Calculated properties

Formula	Symmetry	Case	Functional	Remark	Result
stibnite Sb2S3	Pnma	interstitial C	r2SCAN+rVV10 with HSE06 band edges	a lower state may be missing; a further charge may be stable	highest stable charge 4 e; lowest stable charge -2 e
bare CoSi2(111), ending in a Si-Co-Si trilayer	-	Cl atom (bonded to W; Cl-W 2.30 Å) of intact adsorbed WCl5, coverage 0.91 per nm²	r2SCAN on r2SCAN+rVV10 geometries	may be in another magnetic state; at best metastable, as a reacted form is lower	Bader charge of Cl (ground state) -0.49 e; Bader charge of Cl (with the core hole, counting its charge) 0.01 e; adsorbate's gain of Bader electrons with the core hole (which overstates the charge transfer) 0.72
amorphous SnO2	-	reaction Sn-O + H2O → Sn-OH + H-O of one molecule with one Sn-O bond, at one 2.04 Å bond picked as typical, with the attacked Sn bonded to 7 O, and the leaving O to 3 Sn at angles of 109° and 133° to the bond	r2SCAN+rVV10	this method missed its lab check on reaction energies; a learned potential made the glass; other bonds change too; the search is unsure in glasses with a metal	free energy of reaction (each gas at 1 bar, 25 °C) 1.56 eV; free energy of reaction (each gas at 1 bar, 400 °C) 2.23 eV; free energy of reaction (each gas at 1 bar, 900 °C) 3.08 eV
TiSi2	No. 63	suspended 0.45 nm diameter [001]-oriented nanowire, periodic TiSi3 cell of 4 atoms, current parallel to the wire, at 300 K	RPBE on rescaled r2SCAN geometries	not checked against measurements; partly reconstructed from the ideal cut	ballistic conductance 1.94 G₀; ballistic conductance per cross-sectional area 0.926 ×10¹⁵ S/m²; ratio to the bulk's ballistic conductance per area 2.53; ratio to the bulk's conductivity (at the same constant relaxation time) 2.38; share of the ballistic conductance in the majority spin channel 100 %
N2H4 on Rh(111) with 2.5 Me-amd nm⁻² preadsorbed	-	1.57 nm² cell, Me-amd: N,N'-dimethylacetamidinate	optB88-vdW//rev-vdW-DF2	the same calculation in rev-vdW-DF2 missed its lab check on clean surfaces; the clean surface's cell may differ in width	change in adsorption energy from the clean surface (positive if weaker) 0.18 eV
polar o-HfO2 co-doped with cation-site Y (6.25%) and anion-site H (3.12%)	-	unstressed, one Hf30Y2O62H2 special quasi-random structure, single-domain, long axis labelled 1, positive 3 along the polarization relative to the fluorite parent phase	r2SCAN+rVV10	not checked against measurements	elastic constant C44 95 GPa; elastic constant C55 92 GPa; elastic constant C66 131 GPa
the reaction NH3* + F* → NH2* + HF* on Mo(321) precovered with 10.8 F per nm²	-	1.11 nm² cell	harmonic transition-state theory on RPBE//rev-vdW-DF2	a lower minimum lies just before the saddle	log10 of the forward rate constant in s⁻¹ (200 °C, per site at unit coverages) 2.2; log10 of the forward rate constant in s⁻¹ (300 °C, per site at unit coverages) 4.0; log10 of the forward rate constant in s⁻¹ (400 °C, per site at unit coverages) 5.2
gas-phase abstraction MoO2(acac)2 + CH3 → MoO2(CH3C(O)CHC(CH2)O)(acac) + CH4	-	acac: acetylacetonate	ωB97X-D3(BJ)	-	C-H distance (reacting bond in the first reactant) 1.10 Å; C-H Mayer bond order (reacting bond in the first reactant) 0.95; Hirshfeld charge on the Mo in the first reactant 0.93 e; Hirshfeld charge on the C at the reaction site in the first reactant -0.11 e
amorphous indium gallium zinc oxide with an atomic ratio of In:Ga:Zn = 10:1:1	-	In atom (bonded to 4 O; to 5 O without the defect; 2.51 Å from the defect) at an O vacancy holding two H (charge +2; as one H on metal and a hydroxyl; the missing O was bonded to 3 In and 1 Ga; nearest metals Ga at 1.8 Å, In at 2.2 Å, In at 2.5 Å, In at 2.8 Å and In at 3.6 Å)	LAK on r2SCAN geometries	such values missed their lab check, which had only other elements; a learned potential made the glass; includes a lasting rearrangement of the glass	quadrupole coupling C_Q of ¹¹⁵In 248 MHz
amorphous In-Zn oxide (In:Zn = 2:1)	-	O atom (bonded to 3 In and 1 Zn; 3.62 Å from the defect) at interstitial H (charge -1; as a hydroxyl; nearest metals In at 2.2 Å, In at 2.5 Å, Zn at 2.5 Å, In at 2.9 Å and Zn at 3.2 Å)	r2SCAN meta-GGA	such values missed their lab check; a learned potential made the glass; it may ionize in a larger cell; metals trap two of the electrons, and in HSE06 such forms are almost never as stable as charge +1	quadrupole coupling C_Q of ¹⁷O 2.36 MHz; field-gradient asymmetry η 0.79
bimolecular oxidative-addition reaction between Rh(CH2CHCH2)(CO)2(g) and SiHCl3(g) producing RhH(CH2CHCH2)(SiCl3)(CO)2(g)	-	-	r2SCAN-D4//ωB97X-D3(BJ)	the same calculation in ωB97M-V missed its lab check on activation energies	activation enthalpy at 298 K (from separated reactants, singlet path) -4.4 kJ/mol
H2O2(ads) on CH2CHCH2-precovered Ir(111) with a CH2CHCH2 areal density of 2.9 × 10^14 cm⁻²	-	surface cell area 1.03 nm²	rev-vdW-DF2	this method missed its lab check on clean surfaces	adsorption energy (negative if bound) -0.58 eV
Si(111), with one Cl on each top Si atom	-	recoil ejection of Cl from the surface, kick 50° from the outward normal at a random open azimuth to the Cl atom, which has 1 Cl-Si bond to the surface and is outermost, 1.15 nm² cell at 0 K, one trajectory after a recoil of 6.139 eV	r2SCAN molecular dynamics	-	force pulling the Cl back (at 16.07 fs) 2.53 eV/Å; force pulling the Cl back (at 39.5 fs) 0.80 eV/Å; force pulling the Cl back (at 69.51 fs) -0.10 eV/Å; force pulling the Cl back (at 100.42 fs) 0.03 eV/Å; force pulling the Cl back (at 128.14 fs) 0.06 eV/Å; force pulling the Cl back (at 155.96 fs) 0.06 eV/Å
individual Cl atom on the (100) surface of Fe	-	-	r2SCAN+rVV10	not checked against measurements	adsorption energy from the free atom (negative if bound) -4.228 eV
hydroxylated (0001) surface of α-Al2O3 at a bridging OH coverage of 15.3 nm⁻²	-	band of the bend of OH bonded to two Al (mixed with the bend of OH bonded to two Al and Mo; the highest in wavenumber of 7 such; one mode per cell) at the reacting site before the step O-H* + (O)2MoF4* → (O)3MoF3* + HF (earlier: MoF6 binds at O-H and loses F as HF, then the grafted group loses F as HF to another O-H), cell area 1.4 nm²	GGA-PBEsol	such values missed their lab check in r2SCAN+rVV10	harmonic wavenumber 1054 cm-1
Sb_Si at the coincidence-site-lattice interface between Si-terminated CoSi2(111) and bilayer graphene	-	lowest-energy site, 1 solute per 1.10 nm², 3:7 surface-cell match, 10.9° rotation, graphene strained 0.1% and 0.1%	r2SCAN+rVV10	an idealized interface, with no sites tried inside the graphene	shortest Sb-Co distance from the solute 2.47 Å; shortest Sb-Si distance from the solute 2.88 Å; shortest Sb-C distance from the solute 3.07 Å; Bader charge of the Sb solute 0.31 e; Hirshfeld magnetic moment of the Sb solute 0.00 μB; Voronoi volume of the Sb solute 21.8 Å³